Computed values

Within r2SCAN+rVV10, RbNdTe₂ in R-3m, no. 166 is found to have a per-axis rms displacement of Rb atoms from equilibrium at 0 K of 0.053 Å, a per-axis rms displacement of Nd atoms from equilibrium at 0 K of 0.039 Å and a per-axis rms displacement of Te atoms from equilibrium at 0 K of 0.041 Å.

RbFeSe₂ in C2/c, no. 15 was studied in r2SCAN+rVV10, where its per-axis rms displacement of Rb atoms from equilibrium at 0 K equals 0.056 Å, its per-axis rms displacement of Fe atoms from equilibrium at 0 K equals 0.047 Å and its per-axis rms displacement of Se atoms from equilibrium at 0 K equals 0.050 Å.

Within r²SCAN, Ti₁₀Ga₆N in P-31m, no. 162 is found to have a per-axis rms displacement of Ti atoms from equilibrium at 0 K of 0.043 Å, a per-axis rms displacement of Ga atoms from equilibrium at 0 K of 0.041 Å and a per-axis rms displacement of N atoms from equilibrium at 0 K of 0.055 Å.

BiMn₂O₂(PO₄) in Pnma, no. 62 was studied in r2SCAN+U, where its per-axis rms displacement of Bi atoms from equilibrium at 0 K equals 0.032 Å, its per-axis rms displacement of Mn atoms from equilibrium at 0 K equals 0.045 Å, its per-axis rms displacement of P atoms from equilibrium at 0 K equals 0.042 Å and its per-axis rms displacement of O atoms from equilibrium at 0 K equals 0.063 Å.